{"compound": "Ge(110):H, one H on each top Ge atom, after substituting Br for 8.8 H per nm²", "system": "surface area of 1.36 nm² per cell", "method": "r²SCAN+rVV10", "remark": "a rebuilt layer, which a real surface needn't reach; this method missed its lab check on level shifts", "ΔV_vac relative to the unmodified surface, referenced to the bulk-like potential in the slab interior [eV]": 1.44}